Computed values

N-decorated O vacancy near the interface of amorphous HfO₂ on amorphous SiO₂, in the amorphous HfO₂, 5.5 Å away from interface 1 by HSE06 (remark: one site in one model; a metastable level; the defect moves or rebonds away from this site; includes a wider rearrangement of the stack; an unsure charge correction; this method missed its lab check) => thermodynamic transition level ε(+4/+3) relative to the valence band maximum of amorphous HfO₂ 2.55 eV, thermodynamic transition level ε(+3/+2) relative to the valence band maximum of amorphous HfO₂ 2.08 eV
O_i point defect near the interface of a-HfO₂ on a-InGa₃Zn₂O₈, a-HfO₂, 0.1 Å from interface 2, neighbours 1 Hf + 2 O at q = +2, 2 Hf + 1 In at q = -2 by HSE06 (remark: one site in one model; the glass itself may hold the carrier; this method missed its lab check) => thermodynamic transition level ε(+1/0) relative to the valence band maximum of amorphous HfO₂ 0.61 eV, thermodynamic transition level (+1/0), energy below the conduction band minimum of amorphous HfO₂ 4.94 eV
a-La₂O₃/a-HfO₂ interface with a nearby oxygen vacancy, 3-coordinated site (all Hf) in amorphous HfO₂, 4.1 Å away from interface 2 by HSE06 (remark: one site in one model; a metastable level; the glass itself may hold the carrier; this method missed its lab check) => thermodynamic transition level ε(-1/-2) relative to the valence band maximum of amorphous HfO₂ 4.91 eV, thermodynamic transition level (-1/-2), energy below the conduction band minimum of amorphous HfO₂ 0.64 eV
oxygen vacancy near the HfO₂/Ge(001) interface, 0.2 Å into the amorphous HfO2 from interface 2, the lower (001) face of Ge against HfO2, at a site bonded to 2 Ge + 1 Hf by HSE06 (remark: one site in one model; one charge is only metastable; includes a wider rearrangement of the stack; this method missed its lab check) => thermodynamic transition level ε(0/-2) relative to the valence band maximum of amorphous HfO₂ 2.96 eV, thermodynamic transition level (0/-2), energy below the conduction band minimum of amorphous HfO₂ 2.59 eV